{"formula": "ordered In₀.₅Ga₀.₅Se", "sg": "P4/mmm", "case": "P_Se (next to 4 Ga and 2 In), 1/16 substitution", "xc": "PBE", "density of states within about 0.4 eV of the Fermi level [states/eV per atom]": 0.389}
{"formula": "HgTe", "sg": "F-43m", "case": "(110) surface, 14.1 Å film", "xc": "HSE06", "theoretical smallest direct gap [eV]": 0.769, "experiment": "bulk HgTe (F-43m): band gap 0.0 eV (300 K)"}
{"formula": "CdZn2Te3", "sg": "I-4m2", "case": "(100) surface, 4.4 Å film", "xc": "r2SCAN", "electron affinity [eV]": 3.09}
{"formula": "Ti₂AlC MAX phase(112̄0) slab", "case": "4.6-Å-thick slab", "xc": "r2SCAN", "work function [eV]": 3.76}
{"formula": "Bi2V2O7Cl", "sg": "P1", "case": "middle pair", "xc": "PET-OMat-S+D3(BJ) (machine-learned potential)", "interaction energy of the pair (negative for attraction) [eV]": -0.077}
{"formula": "TiPtSe₂Te₂", "case": "two-dimensional crystal", "xc": "r2SCAN", "lattice constant a [Å]": 3.754, "lattice constant b [Å]": 6.291, "mean distance to the nearest neighbour [Å]": 2.548, "height between the outermost atoms [Å]": 3.314, "mean distance from Ti to its 8 nearest neighbours [Å]": 2.791}
{"formula": "Ti₃Pb(0001) slab", "sg": "P6₃/mmc", "case": "9.5-Å-thick slab", "xc": "r2SCAN", "surface energy [J/m2]": 1.50}
{"formula": "Ga2Sc5InN8", "sg": "P1", "xc": "PET-MAD-S 1.6+D3(BJ) (machine-learned potential)", "volume [Å³/atom]": 13.0}
{"formula": "tetragonal SrTiO3", "sg": "I4/mcm", "case": "(100) surface, 5.6 Å film", "xc": "MACE-MPA-0 (machine-learned potential)", "surface energy [J/m2]": 0.79}
{"formula": "Mo3CrN4", "sg": "P-6m2", "case": "neutral Cr vacancy, 32-atom cell, from the pure elements", "xc": "SevenNet-0 (machine-learned potential)", "formation energy [eV]": 0.70}
{"formula": "Hf2ZrTaSi8", "sg": "C222", "xc": "SevenNet-l3i5 (machine-learned potential)", "volume [Å³/atom]": 15.8}
{"formula": "Ge2SbGaTe5", "sg": "P3m1", "case": "Si substituting for Sb, 1 in 4", "xc": "r2SCAN", "density of states within about 0.4 eV of the Fermi level [states/eV per atom]": 0.303}
{"formula": "ordered Mg₀.₅Zn₀.₅O(112̄0) slab", "sg": "P3m1", "case": "8.2-Å-thick slab", "xc": "PBEsol", "ionization energy [eV]": 5.72}
{"formula": "ScCdAlO₄", "sg": "R3m", "case": "neutral Cd_Sc, 28-site supercell", "xc": "LDA", "net spin moment of the cell [μB]": 0.956, "largest spin moment on one atom [μB]": 0.107}
{"formula": "Hg4Se3S", "sg": "P-43m", "xc": "Stillinger-Weber (force field)", "bulk modulus [GPa]": 55}
{"formula": "Ag4ClI3", "sg": "P3m1", "case": "neutral Ag vacancy (site 1 of 4), 32-atom cell, from the pure elements", "xc": "PET-OMat-S+D3(BJ) (machine-learned potential)", "formation energy [eV]": 0.45}